- diamond cubic Si (Fd3̄m), substitutional B impurity paired with a substitutional N impurity, charge -1, spin 1/2, about C3v symmetry, nucleus: Si with 4 Si at 2.35 to 2.36 Å, 3.42 Å from the atom with the most spin, mean of 3 alike: DD-PBE0 on HSE06 geometries (remark: sensitive to the k-mesh) net spin on the atom (in its Voronoi cell) 0.029 electrons